Q: What does HSE06 ΔSCF on r2SCAN+rVV10 geometries give for a surface Si atom (bonded to 2 Si, and to F and N of the adsorbate; 0.5 Å above the adsorbate-free surface's top heavy atom) beside reacted NF3 (split into F2N (on Si) and F (on Si)) on hydrogen-passivated Si(111) surface with one H per outermost Si atom (0.87 nm⁻² coverage) (remark: other products may be lower)?
A: The core-level Si 2p3/2 binding energy (from the vacuum level of the adsorbate-free surface, calibrated to one measured line) is 105.84 eV and the core-level Si 2p3/2 binding-energy shift (relative to the substrate's own line) is 1.78 eV.

Task: estimate the r2SCAN ΔSCF on r2SCAN+rVV10 geometries result for a surface Si atom (bonded to 3 O, and to O of the adsorbate; 2.1 Å below the adsorbate-free surface's top heavy atom) beside reacted CO2 (turned into C2H3O2 (with CH3 from the slab, on Si)) on SiO2 (amorphous, Si-CH3 coverage 4.1 nm⁻²) (0.69 nm⁻² coverage) (remark: its lab check passed, but had no case like this; one small patch, and a learned potential made the glass; other products may be lower).
Answer: core-level Si 2p3/2 binding energy (from the vacuum level of the adsorbate-free surface, calibrated to one measured line) 107.90 eV, core-level Si 2p3/2 binding-energy shift (relative to the substrate's own line) -0.19 eV, initial-state part of the Si 2p3/2 shift (relative to the substrate's own line) -0.23 eV and final-state (screening) part of the Si 2p3/2 shift (relative to the substrate's own line) 0.04 eV